## Y2CoPd3 in R-3m
MACE-MPA-0 (machine-learned potential) results
remark: without LO-TO splitting
highest-frequency Γ mode without LO–TO splitting: 227 cm^-1